DFT results

natrochalcite-type NaH3Co2Mo2O10, Cu replacing Co (CuCo), 1 out of 4 by HSE06 (remark: doubtful: it includes the strain energy of another functional's geometry) -> substitutional energy 1.91 eV
BaAg2CuF8 (I-4, no. 82), neutral Ag monovacancy (VAg) (4-fold site), 24-atom supercell, referenced to the pure elements by PBEsol -> formation energy 3.39 eV